DFT results

* Cu substituting for Si at the coincidence interface of tetragonal WSi2(110) with Ta-terminated WC-type TaN(0001), one solute atom per 0.71 nm², matched at 4:9 surface cells, rotated by 0.2°, TaN strained by 3.1% and 2.3%: GGA-PBEsol (remark: not checked against measurements; an idealized interface, with no sites tried inside the TaN) minimum segregation energy over all sites, relative to a substitutional site in bulk WSi2 (negative if bound) -0.58 eV